transition-state theory on rev-vdW-DF2//r2SCAN+rVV10 predicts that the reaction [C4H9O3P]H* + Hf(NMe2)4 → [C4H9O3P]Hf(NMe2)3* + HNMe2 (Hf(NMe2)4 = tetrakis(dimethylamido)hafnium) at a full inhibitor layer of butylphosphonic acid (bound by BuPO3H2 + OH* → PC4H10O3* + H2O; 3.4 per nm²), less one molecule per cell, on OH-terminated amorphous SiO2 (4.1 OH nm⁻²) (1.45 nm² cell, gas at 10 Pa) (remark: not checked against measurements; a chelated product may be lower; an upper limit; one patch of a glass that a learned potential made; the slab has a lower form; with estimated vibrations) has a log10 of the net rate per site in s⁻¹, ignoring competing reactions (150 °C) of 4.1, a log10 of the net rate per site in s⁻¹, ignoring competing reactions (250 °C) of 4.1 and a log10 of the net rate per site in s⁻¹, ignoring competing reactions (350 °C) of 4.0.